Compound, Symmetry, Functional, Result
bridgmanite (MgSiO3), Pnma, DFT (r2SCAN), elastic stiffness constant C11 545 GPa; elastic stiffness constant C12 150 GPa; elastic stiffness constant C13 126 GPa; elastic stiffness constant C22 463 GPa; elastic stiffness constant C23 137 GPa; elastic stiffness constant C33 484 GPa
Ta3CoN, P-1, DFT (r2SCAN), elastic stiffness constant C11 361 GPa; elastic stiffness constant C12 192 GPa; elastic stiffness constant C13 175 GPa; elastic stiffness constant C22 428 GPa; elastic stiffness constant C23 174 GPa; elastic stiffness constant C33 460 GPa
Sc₄Bi₂SbAs, P2/m, r²SCAN+rVV10, elastic stiffness constant C44 57.0 GPa; elastic stiffness constant C55 56.4 GPa; elastic stiffness constant C66 43.4 GPa; elastic stiffness constant C15 -18.0 GPa; elastic stiffness constant C25 18.2 GPa; elastic stiffness constant C35 0.5 GPa
Na₂MnP₅O₁₅, P2₁/m, r²SCAN+U, elastic stiffness constant C44 17.4 GPa; elastic stiffness constant C55 23.8 GPa; elastic stiffness constant C66 33.0 GPa; elastic stiffness constant C15 -14.5 GPa; elastic stiffness constant C25 -5.4 GPa; elastic stiffness constant C35 -3.6 GPa
CaMn(BO₃)₂, R3̄, r²SCAN+U, elastic stiffness constant C11 320 GPa; elastic stiffness constant C12 88.7 GPa; elastic stiffness constant C13 83.1 GPa; elastic stiffness constant C33 155 GPa; elastic stiffness constant C44 52.1 GPa; elastic stiffness constant C14 22.9 GPa
Sn₃(PO₄)F₃, R3, DFT (r2SCAN), elastic stiffness constant C15 2.2 GPa
(C₄H₈N₁₀)Cl₂·2H₂O, P1̄, r²SCAN+rVV10, elastic stiffness constant C45 5.9 GPa; elastic stiffness constant C46 3.3 GPa; elastic stiffness constant C56 1.9 GPa
Si₂NCl₅, P2₁/c, r²SCAN+rVV10, elastic stiffness constant C46 0.8 GPa